BiMg₂₃Sr₆ (space group Fm-3m, #225) by DFT (r2SCAN) => bulk modulus B 30 GPa
Hf(TeO3)2 (space group Pa-3) by r2SCAN+rVV10 => bulk modulus B 34 GPa
VNbLaBaO₆ (space group C2/m, #12) by DFT (r2SCAN) => bulk modulus B 159 GPa
Al₃Re₄ (space group I4/mmm, #139) by DFT (r2SCAN) => bulk modulus B 242 GPa
TiLa₃N₄F (space group I4/mcm, #140) by DFT (r2SCAN) => bulk modulus B 136 GPa
BN (space group P63mc) by DFT (r2SCAN) => bulk modulus B 178 GPa [expt.: BN (zincblende, F-43m): bulk modulus = 358 GPa]
Rh₂TeO₆ (space group Pnnm, #58) by DFT (r2SCAN) => bulk modulus B 210 GPa
Rb4SnO4 (space group P212121) by DFT (r2SCAN) => bulk modulus B 29 GPa